Task: estimate the HSE06-D3(BJ) on r2SCAN+rVV10 geometries result for 3R-stacked bilayer WSe₂ (AbA BcB) (at -1% biaxial strain, sites lettered from the bottom, anions in capitals) (remark: not checked against measurements).
Answer: potential step ΔV (upper minus lower vacuum) -40.5 mV

Q: What does HSE06-D3(BJ) on r2SCAN+rVV10 geometries give for a 4-layer stack of InSe in AbbA CaaC AbbA BaaB stacking (sites lettered from the bottom, anions in capitals) (remark: not checked against measurements)?
A: The potential step ΔV (upper minus lower vacuum) is -0.2 mV and the out-of-plane polarization P_2D (positive upward) is -0.002 pC/m.

Task: estimate the rev-vdW-DF2 result for a bilayer of MoSSe (Se-Mo-S from the bottom) on WSe2 in AbA AcA stacking (sites lettered from the bottom, anions in capitals, strained to a common lattice) (remark: not checked against measurements).
Answer: potential step ΔV (upper minus lower vacuum) -753.1 mV

Task: estimate the rev-vdW-DF2 result for an antiparallel bilayer of SnSe2 in AbC AcB stacking (under a vertical pressure of 8 GPa, sites lettered from the bottom, anions in capitals) (remark: not checked against measurements).
Answer: potential step ΔV (upper minus lower vacuum) 72.6 mV, rigid-layer shear mode frequency 36.1 cm-1, interlayer breathing mode frequency in the rigid-layer approximation 61.6 cm-1 and electrostatic potential offset Δφ of the upper layer relative to the lower (averaged over atomic positions) 79.8 mV

Task: estimate the optB86b-vdW result for 1L SnS₂ on 1L GaSe with parallel alignment and AbbA-CaB stacking order (sites lettered from the bottom, anions in capitals, strained to a common lattice) (remark: not checked against measurements).
Answer: potential step ΔV (upper minus lower vacuum) -67.8 mV, rigid-layer shear mode frequency 15.7 cm-1 and interlayer breathing mode frequency in the rigid-layer approximation 28.4 cm-1

Q: What does rev-vdW-DF2 give for 3R-stacked bilayer MoSe₂ (AbA BcB) (under a vertical pressure of 2 GPa, sites lettered from the bottom, anions in capitals) (remark: not checked against measurements)?
A: The potential step ΔV (upper minus lower vacuum) is -79.5 mV, the rigid-layer shear mode frequency is 23.6 cm-1, the interlayer breathing mode frequency in the rigid-layer approximation is 40.1 cm-1, the energy difference between the two topmost valence bands at K is 89 meV and the electrostatic potential offset Δφ of the upper layer relative to the lower (averaged over atomic positions) is -75.3 mV.

Task: estimate the rev-vdW-DF2 result for the AcBbA BcCaB configuration of double-layer In₂S₃ (α-In₂Se₃ structure type, inner cations tetrahedral, outer cations octahedral) (sites lettered from the bottom, anions in capitals) (remark: not checked against measurements; a layer's own planes slip at some shifts, so it may keep its form only by symmetry).
Answer: potential step ΔV (upper minus lower vacuum) 10.7 mV, rigid-layer shear mode frequency 14.4 cm-1, interlayer breathing mode frequency in the rigid-layer approximation 24.8 cm-1 and electrostatic potential offset Δφ of the upper layer relative to the lower (averaged over atomic positions) 10.0 mV

Task: estimate the HSE06-D3(BJ) on r2SCAN+rVV10 geometries result for an antiparallel bilayer of GaSe-type AlS on H-MoTe2 in AbA CbbC stacking (sites lettered from the bottom, anions in capitals, strained to a common lattice) (remark: not checked against measurements).
Answer: potential step ΔV (upper minus lower vacuum) 84.3 mV

Task: estimate the rev-vdW-DF2 result for an antiparallel-stacked SnS₂ bilayer in the AbC AcB configuration (at -2% biaxial strain, sites lettered from the bottom, anions in capitals) (remark: not checked against measurements).
Answer: potential step ΔV (upper minus lower vacuum) 11.7 mV, rigid-layer shear mode frequency 19.3 cm-1, interlayer breathing mode frequency in the rigid-layer approximation 32.4 cm-1 and electrostatic potential offset Δφ of the upper layer relative to the lower (averaged over atomic positions) 12.7 mV

Q: What does rev-vdW-DF2 give for an AbA BaC-stacked antiparallel heterobilayer of HfS₂ on H-MoTe₂ (sites lettered from the bottom, anions in capitals, strained to a common lattice) (remark: not checked against measurements; rough, as the gap is nearly or fully closed)?
A: The potential step ΔV (upper minus lower vacuum) is -282.6 mV, the rigid-layer shear mode frequency is 12.5 cm-1 and the interlayer breathing mode frequency in the rigid-layer approximation is 28.5 cm-1.

Q: What does HSE06-D3(BJ) on r2SCAN+rVV10 geometries give for multilayer MoS₂ (N = 4) in the AbA–CaC–AbA–BaB stacking arrangement (sites lettered from the bottom, anions in capitals) (remark: not checked against measurements)?
A: The potential step ΔV (upper minus lower vacuum) is -1.0 mV and the out-of-plane polarization P_2D (positive upward) is -0.009 pC/m.

Q: What does rev-vdW-DF2 give for a bilayer of WSSe (S-W-Se from the bottom) on WSe2 in AbA AbA stacking (sites lettered from the bottom, anions in capitals, strained to a common lattice) (remark: not checked against measurements)?
A: The potential step ΔV (upper minus lower vacuum) is 662.9 mV.